DFT results

Compound  Space group  Case  Functional  Remark  Result
Ti4Sb4Te3Se  C2  -  PET-MAD-S 1.6 (machine-learned potential)  -  energy of formation -0.6 eV per atom
Cs4Ca2Cl4I3Br  Amm2  -  HSE06  -  mean distance from Br to its nearest neighbour 2.870 Å
Ti6CSb2  Fm-3m  (101)-oriented surface, slab thickness = 4.8 Å  BEEF-vdW  -  computed band gap 0.0 eV
NiNb  P4/mmm  (110)-oriented surface, slab thickness = 9.6 Å  optB88-vdW  doubtful: it includes the strain energy of another functional's geometry  surface energy 2.4 J/m²